Simulation summary

Crystal, Space group, System, Functional, Remark, Isotropic hyperfine coupling constant of ¹⁷⁷Hf [MHz], ¹⁷⁷Hf anisotropic hyperfine parameter b (A∥ = a + 2b) [MHz]
HfO2, Pca21, "Ti on Hf's site next to a vacancy of O, charge +1, spin 1/2, on the O site with 4 Hf at a mean 2.18 Å, about C1 symmetry, nucleus: Hf with 7 O at 2.03 to 2.26 Å, 3.36 Å from the atom with the most spin", hybrid DFT (HSE06), hardly checked against measurements for such a metal; the electron may be partly the host's own; the isotropic part lacks core polarization, 10.5, -0.31